Simulation summary

Formula & Symmetry & System & Method & Remark & Result \\
\hline
tetragonal PtAgCu6 & P4/mmm & neutral vacant silver site, 32-atom simulation cell, with respect to the elemental phases & HSE06 & doubtful: it includes the strain energy of another functional's geometry & energy of formation 1.21 eV \\
monoclinic SnGe4Si & Pm & indium atom occupying a tin lattice site (next to 3 Ge and 1 Si), on 1 of 4 sublattice sites & r2SCAN & - & DOS within ~0.4 eV of EF 0.115 states/eV per atom \\
BaSO4 & Pnma & - & vdW-DF3-opt1 & - & calculated minimum direct band gap 6.174 eV \\
orthorhombic CsHO & Pnma & (010) facet, 8.6 Å thick film & r2SCAN & - & IP 3.38 eV \\
orthorhombic SnSeTe & Pnma & (010) facet, 8.1 Å thick film & HSEsol & - & conduction band minimum below the vacuum level 4.43 eV \\
rhombohedral Sc2C (discandium carbide) & R-3m & (11-20) facet, 13.2 Å thick film & r2SCAN & - & workfunction 2.79 eV \\
orthorhombic Cs2TiP2 & Ibam & vanadium atom occupying a titanium lattice site, on 1 of 6 sublattice sites & PET-OMat-S (machine-learned potential) & - & energy of substitution 0.98 eV \\
BaMgAu & P31m & neutral Mg-on-Ba antisite, 27-atom cell, from the pure elements & r2SCAN & - & energy of formation 0.73 eV \\